Q: What does r²SCAN give for Ta5Pt3 [Cmmm]?
A: The Re(ε) at 633 nm is -6.4 and the imaginary part of the relative permittivity at 633 nm is 24.

Q: What does r2SCAN shifted to the HSE06 gap with spin–orbit coupling give for CaBi4S7 [Cm]?
A: The 589 nm refractive index for polarization 7° off the c-axis is 3.87, the refractive index at 589 nm nearly normal to the bc plane is 4.08 and the refractive index along the b axis at 589 nm is 4.31.

Task: estimate the r²SCAN result for Pr3Ni4Ge4 [Immm].
Answer: ⟨q_Bader⟩(Pr) 1.54 e, ⟨q_Bader⟩(Ni) -0.60 e and ⟨q_Bader⟩(Ge) -0.56 e

Task: estimate the r²SCAN result for Sc2Cu3Zn [P6_3/mmc].
Answer: CIE L* 81, a* (CIELAB colour) -5, yellowness (b*) 8 and CIELAB chroma C* 10